Calculated properties

Te replacing P next to Zn replacing Ga (Te_{P}–Zn_{Ga}) in gallium phosphide GaP (charge 0, atom: Te with 3 Ga at 2.61 Å and 1 Zn at 2.65 Å, part of the defect) was studied in HSE06 ΔSCF on r2SCAN geometries (remark: such values missed their lab check, which had only other elements; one k-point can split like atoms by about 0.3 eV), where its core-level Te 3d binding-energy shift (relative to Te on P's site at charge +1) equals -0.53 eV. B on Ga's site next to Te on As's site in zinc-blende GaAs (space group F-43m) (charge +1, atom: Te with 1 B at 2.39 Å and 3 Ga at 2.72 Å, part of the defect) was studied in HSE06 ΔSCF on r2SCAN geometries (remark: such values missed their lab check, which had only other elements; one k-point can split like atoms by about 0.3 eV), where its core-level Te 3d binding-energy shift (relative to Te on As's site at charge +1) equals 0.19 eV.